Simulation summary

1. monoclinic Ga5AlN6 (Cm), neutral gallium vacancy (site 2 of 5), 36-atom cell: PBE0@PBE computed widest gap near the Fermi level 1.575 eV, computed gap between filled and empty levels 0.955 eV, net spin moment of the cell 3 μB, largest spin moment on one atom 0.233 μB
2. GeSi2C2Sn (P3m1): PBEsol lattice constant a 3.481 Å, lattice constant c 8.814 Å